Calculated properties

Within r2SCAN+D3(BJ), the Y2Ge3N4O3(100) surface in P-421m, no. 113 (film thickness 3.9 Å) is found to have an electron affinity of 2.8 eV. Within HSE06, the (11-20) surface of KHoS2 in R-3m (8.0 Å film) (remark: not the ground state) is found to have an electron affinity of 1.8 eV. Within GGA-PBEsol, P substituting for Te in AgAlTe2 in I-42d (1 in 16) is found to have an energy of substitution of 0.9 eV. Within GW (G0W0@r2SCAN), langasite-type Sr3Fe3Si2NbO14 (remark: not the ground state) is found to have a calculated largest eigenvalue gap in the neighborhood of the Fermi level of 4.218 eV and a calculated energy separation between the highest filled and lowest empty states of 4.218 eV. An Au-on-Ag substitution in AgCu7 in Fmmm, no. 69 (substitution level 1/4) was studied in r2SCAN+SOC, where its DOS within ~0.4 eV of EF equals 0.286 states/eV per atom. A neutral missing La atom in LaNi3Cu2 in P6/mmm, no. 191 (36-site supercell) was studied in HSE12s, where its DOS within ~0.4 eV of EF equals 0.346 states/eV per atom. Within HSE06, Sr substituting for Hf in Hf3Zn3N in Fd-3m (1 in 12) (remark: doubtful: the average over energy may be far from the value at the Fermi level itself, and can even change the other way) is found to have a DOS within ~0.4 eV of EF of 0.458 states/eV per atom. Within HSE12, LaFeAl11 in P-1, no. 2 is found to have a DOS within ~0.4 eV of EF of 0.341 states/eV per atom. the MgGa(010) surface in Cmcm, no. 63 (film thickness 9.8 Å) was studied in TM (remark: doubtful: it includes the strain energy of another functional's geometry), where its surface energy γ equals 0.9 J/m2. Within GGA-PBEsol, Ag2HgGeTe3S in P1, no. 1 is found to have a formation energy referenced to the I-4 phases of Ag2HgGeTe4 and Ag2HgGeS4 of 13.64 meV per atom. Ba3Ru4Ga4 in I-43m, no. 217 was studied in GGA-PBEsol, where its enthalpy of formation equals -0.2 eV atom⁻¹. Within HSE06, a neutral Mg interstitial in MgCdS2 in R3m (32-atom cell) is found to have a calculated largest eigenvalue gap in the neighborhood of the Fermi level of 1.549 eV and a calculated energy separation between the highest filled and lowest empty states of 0.830 eV.